{"formula": "conversion of MoNBr* and H* to MoN* and HBr* on the mixed Mo–N termination of β-Mo₂N(001)", "xc": "optB88-vdW//rev-vdW-DF2", "remark": "the same calculation in rev-vdW-DF2 missed its lab check; the path's real top is probably higher; only an estimate, as no saddle converged; the top lies below the separated reactants or products", "reaction barrier referenced to the separately adsorbed reactants [eV]": 2.56}
{"formula": "gas-phase dissociation InCl2(iPr-amd)⁺ → InCl(iPr-amd)⁺ + Cl", "case": "iPr-amd: N,N'-diisopropylacetamidinato", "xc": "ωB97M-V//ωB97X-D3(BJ)", "remark": "not checked against measurements", "D(0 K) [eV]": 2.43}
{"formula": "aqueous cleavage of the Si-C bond of Si(OH)2-CH2 in the ring Si(OH)2CH2(SiH2CH2) (a cluster model of SiC or SiCO) by HF", "case": "with 3 extra explicit water molecules and 1 M etchant, via an associative route", "xc": "LC-ωPBE-D3(BJ)/SMD//B3LYP-D4", "remark": "this method missed its lab check; the change with temperature is unreliable", "log10 of the Eyring rate constant per bond (s⁻¹) at 80 °C and 1 M etchant": -4.1}
{"formula": "As vacancy carrying 2 added H near the interface of an Al₂O₃ layer on Ga-terminated GaAs(001)", "case": "interface 1 (cation-terminated upper (001) face of GaAs under Al₂O₃), 1.7 Å into GaAs", "xc": "r2SCAN", "remark": "one site in one model; the defect moves or rebonds away from this site; includes a wider rearrangement of the stack; not checked against measurements", "binding energy (positive if bound) relative to 2 separate atoms of interstitial H 8.1 Å into the GaAs (Fermi level at the CBM of GaAs) [eV]": 4.00}
{"formula": "reaction Ru(chd)(CO)3* → Ru(CO)3* + chd* on Ru(10-15) precovered with 11.8 H per nm²", "case": "1.69 nm² cell, chd: 1,3-cyclohexadiene", "xc": "r2SCAN+rVV10//rev-vdW-DF2", "remark": "the same calculation in rev-vdW-DF2 missed its lab check on clean surfaces' barriers; an adsorbed state may be short-lived; DFT didn't follow the whole path", "forward activation barrier from the adsorbed reactant [eV]": 1.24}
{"formula": "Si-Si bond breaking in SiH₂-Si by H2O with H₃PO₄ assistance, edge site, ten-atom Si cage with H termination, (100)-face cluster model, aqueous", "case": "direct reaction in 1 M etchant without forming an adduct, 3 extra explicit solvent waters", "xc": "ωB97M-V/SMD//B3LYP-D4", "remark": "this method missed its lab check; the change with temperature is unreliable", "free energy of activation ΔG_act (80 °C, max. rise from reactants or any prior minimum) [kJ mol⁻¹]": 139.6, "log10 of the Eyring rate constant per bond (s⁻¹) at 80 °C and 1 M etchant": -7.8, "free energy of activation ΔG_act (160 °C, max. rise from reactants or any prior minimum) [kJ mol⁻¹]": 156.3, "log10 of the Eyring rate constant per bond (s⁻¹) at 160 °C and 1 M etchant": -5.9}
{"formula": "cubic Si", "sg": "No. 227", "case": "Si-site Be at a full 60° dislocation, Burgers vector 1/2⟨110⟩, line along ⟨110⟩, glide plane (111), core structure: glide set, with a 5/7 ring and its core atoms paired along the line, one defect per 15.4 Å of line", "xc": "r2SCAN", "shortest interatomic distance to Be at the core in charge state 0 [Å]": 2.15, "Löwdin atomic charge of Be at the dislocation core (defect charge state 0) [e]": 1.35, "core-centre distance of the minimum-energy site, charge 0 [Å]": 2.6, "ΔV/V (Voronoi) of its most favorable site in the clean core (q = 0) [%]": -0.3}
{"formula": "GaAlAs2 (P-4m2) with Te on 3.12% of the As sites (6.8×10²⁰ cm⁻³)", "case": "ordered alloy, periodic array of neutral dopants, at the undoped r2SCAN lattice", "xc": "r2SCAN", "remark": "not checked against measurements; rough, as the carriers share unlike valleys", "average relative lattice constant change expected on relaxing the supercell [%]": 0.361, "relative c-axis expansion expected on cell optimization [%]": 0.405, "stress-free strain perpendicular to c [%]": 0.339, "linear lattice strain per unit dopant concentration [Å^3]": 5.28, "calculated bandgap shift caused solely by the dopants' lattice strain [eV]": -0.036}
{"formula": "hexagonal La2O3", "sg": "P-3m1", "case": "Co on La's site, net spin 6 μB at charge +2 and 5 μB at charge +1", "xc": "DD-r2SCAN", "remark": "the same atoms are lower as another defect; the spin is unsure; the host also self-traps holes; such barriers missed their lab check, and real ones can be far lower", "non-radiative hole-capture barrier by Marcus theory, starting from charge state +1 [eV]": 0.00}
{"formula": "a free-standing (001) film of 6 cation layers cut from α-PbO2-type (Pbcn) TiO2", "case": "indexed on a 4.5 × 5.5 × 4.9 Å cell, 2×1 cell, with 2 HF taken up on each face per 50 Å² cell", "xc": "r2SCAN+rVV10", "remark": "not checked against measurements", "eff. coordination no., cation layer 1 from the surface, avg. of both faces": 4.8, "eff. coordination no., cation layer 2 from the surface, avg. of both faces": 5.5, "eff. coordination no., cation layer 3 from the surface, avg. of both faces": 5.5}
{"formula": "Mo replacing Ti at the coherent interface between C54-TiSi₂(001) and O-terminated α-quartz SiO₂(0001)", "case": "one solute per 0.59 nm² of interface, 1:1 surface-cell match, rotation angle 0.1°, SiO₂ under -2.9% and -3.4% in-plane strain, a shortest, c longest", "xc": "RPBE", "remark": "the same calculation in r2SCAN missed its lab check; an idealized interface, with no sites tried inside the SiO2; the conductor would break within itself first; the fracture surfaces are metastable; the bare oxygen-rich face may have a lower form", "ΔW_sep per solute atom (Rice-Wang), solute on the TiSi₂ fracture surface, negative for embrittlement [eV]": -0.19}
{"formula": "(100) surface of LiF", "case": "ligand transfer F* + SiHCl(CH3)2 → H* + SiFCl(CH3)2, which hands H to a top Li atom (originally bonded to 5 F), 1.18 nm² surface cell", "xc": "RPBE//r2SCAN+rVV10", "remark": "r2SCAN+rVV10 missed its lab check on barriers; a lower path may exist; a surface atom is also pulled from its site; the product has a lower form; the saddle may be that of another motion", "overall barrier height with desorption, max(E_j − E_i) for state j after state i [eV]": 2.97}
{"formula": "clean Mo(110) single-crystal surface", "case": "ordered monolayer of the alcohol C10H5F17O (R-OH → RO* + ½ H2, R = 1H,1H,2H,2H-perfluorodecyl)", "xc": "rev-vdW-DF2", "remark": "this kind of calculation missed its lab check", "most favourable monolayer density in terms of energy per molecule (of 2.38, 2.86 and 3.58) [molecules/nm²]": 2.86}
{"formula": "β-Ga2O3", "sg": "C2/m", "case": "C on O's site next to Ti on Ga's site, charge -1, on the O site with 4 Ga at 1.87 to 2.07 Å and the Ga site with 6 O at 1.94 to 2.07 Å, atom: Ti with 5 O at 1.91 to 2.22 Å and 1 C at 1.93 Å, part of the defect", "xc": "r2SCAN ΔSCF", "remark": "such values missed their lab check, which had only other elements", "initial-state contribution to the Ti 2p core-level shift relative to substitutional Ti on the Ga site in charge state +1 [eV]": -2.33}
{"formula": "In-Ga-O in the amorphous phase (In:Ga at. ratio 1:5)", "case": "H atom (neighbours Ga at 1.66 Å (which has 3 O), Ga at 1.78 Å (4 O); nearest O at 2.60 and 2.62 Å) at an O vacancy holding one H (charge +1; as H on metal; the missing O was bonded to 3 Ga; nearest metals Ga at 1.7 Å, Ga at 2.1 Å, Ga at 2.2 Å, Ga at 3.4 Å and Ga at 3.6 Å)", "xc": "HSE06 on r2SCAN geometries", "remark": "such values missed their lab check, which had only other elements; a learned potential made the glass; the structure isn't a minimum in HSE06", "C_Q (e²qQ/h) of ²H [MHz]": 0.081, "quadrupole asymmetry parameter η": 0.25}
{"formula": "GeSe (amorphous)", "case": "one N2 molecule, at one cell's bottleneck, in a ring of 9 Ge and 6 Se atoms, centred 2.09 Å from the nearest atom of the undisturbed glass, closest contact N to Ge 2.50 Å", "xc": "r2SCAN on r2SCAN+rVV10 geometries", "remark": "not checked against measurements; a learned potential made the glass; a lower path may be missing; the top is approximate, as no saddle converged", "activation energy for permeation, from the gas phase to the top of the easiest path through the glass [eV]": 2.06, "overall diffusion barrier along the optimal minimum-energy path (MEP) through the glass, referenced to the lowest-energy site [eV]": 1.50}
{"formula": "a-In–Ga–Zn–O with cation ratio In:Ga:Zn = 3:1:1", "case": "O atom (bonded to 2 In and 1 Zn; 2.82 Å from the defect) at an O vacancy (charge +2; the missing O was bonded to 3 In; nearest metals In at 2.2 Å, In at 2.5 Å, In at 3.1 Å, Ga at 3.5 Å and In at 3.5 Å)", "xc": "r2SCAN", "remark": "not checked against measurements; a learned potential made the glass; without the cell's charged background, about 0.2 eV higher per unit of positive charge; with the core hole its sign may differ", "initial-state O 1s core-level shift (CLS) from the mean O binding energy in the defect-free film [eV]": -0.07, "initial-state O 1s core-level binding energy shift relative to the same atom in the defect-free structure [eV]": 0.63}
{"formula": "a free-standing (010) film of 6 cation layers cut from antipolar orthorhombic (Pbca) ZrO2", "case": "indexed on a 10.1 × 5.3 × 5.1 Å cell, bare", "xc": "one-shot HSE06 on r2SCAN+rVV10 orbitals and geometries", "remark": "not checked against measurements; it may have no barrier to the lower form; only metastable", "surface energy γ (mean of both faces) [J/m²]": 1.54, "E_rel (reference: bulk monoclinic P21/c) [meV per cation]": 465.9}
{"formula": "surface reaction HCOOH* → CHOH* + O* on the (211) face of iridium at an initial methylcyclopentadienyl (MeCp) coverage of 1.6 nm⁻²", "case": "surface cell area 1.82 nm²", "xc": "optB88-vdW//rev-vdW-DF2", "remark": "the same calculation in rev-vdW-DF2 missed its lab check on clean surfaces' barriers; any barrier to entering the layer is left out", "energy of the activated complex relative to the reactant in the gas phase [eV]": -0.55}
{"formula": "InAl3P4", "sg": "P-43m", "case": "Re on Al's site, an ordered alloy, in the growth that favours it most, with chemical potentials relative to the elements of -0.13 eV for Re and -0.83 eV for Al", "xc": "r2SCAN with HSE06 band edges", "remark": "not checked against measurements", "defect formation energy with E_F halfway between the VBM and CBM [eV]": 2.68}
{"formula": "R-3c α-Ga₂O₃ with 1.56% Si_Ga (Si concentration 6.5×10²⁰ cm⁻³)", "case": "periodic charge-neutral doping, pristine r2SCAN lattice constants, SOC not included", "xc": "TASK on r2SCAN geometries", "remark": "the same calculation in HSE06 missed its lab check", "calculated energy gap change due to doping, between the band edges of host character [eV]": -0.038}
{"formula": "tetragonal SrTiO3", "sg": "I4/mcm", "case": "Ir on Ti's site, charge +2, spin 3/2, about C1 symmetry, nucleus: Sr with 12 O at 2.66 to 2.83 Å, 3.37 Å from the atom with the most spin", "xc": "PBEsol on HSE06 geometries", "remark": "some of the distortion may be the host's own; the isotropic part lacks core polarization", "isotropic hyperfine interaction constant A_iso for ⁸⁷Sr [MHz]": -1.33, "⁸⁷Sr anisotropic hyperfine coupling b (A∥ = a + 2b) [MHz]": -0.20}
{"formula": "tetragonal Al₂Cu", "sg": "No. 140", "case": "unsupported (101) film with a thickness of 0.75 nm, made, 12 atomic layers thick, terminated on each side by Al 0.34 Å above the next Cu plane before relaxation, ordered top-side F adsorption at 4.3×10¹⁴ atoms/cm², [010] transport at 300 K", "xc": "PBEsol on rescaled r2SCAN geometries", "remark": "not checked against measurements", "G_ball/W (ΔE_F = -0.2 eV) [G₀/nm]": 5.95, "G_ball/W (ΔE_F = -0.1 eV) [G₀/nm]": 6.18, "G_ball/W (ΔE_F = +0.1 eV) [G₀/nm]": 6.01, "G_ball/W (ΔE_F = +0.2 eV) [G₀/nm]": 5.70}
{"formula": "GaAs", "case": "Se-vacancy pair (Se(As)–V(As)), M_tot = 0 μ_B at q = +2, M_tot = 1 μ_B at q = +1", "xc": "HISS", "remark": "one charge is never the lowest (negative U); the pair isn't bound at some charges", "configuration-coordinate difference ΔQ between the q = +2 and q = +1 equilibrium geometries [amu^½ Å]": 8.52, "maximum atomic displacement between charge states +2 and +1 [Å]": 0.66}